Calculated properties

MoCl5 adsorbed on amino-functionalized HfO2(001) (monoclinic phase, μ-NH2 coverage 3.8/nm², μ-OH coverage 3.8/nm²) (cell footprint 1.06 nm²) was studied in r2SCAN+rVV10 (remark: not checked against measurements; the adsorbed molecule has a nearly broken bond; the slab has a lower form), where its ΔE_ads for the molecularly adsorbed state (negative = stable) equals -1.97 eV.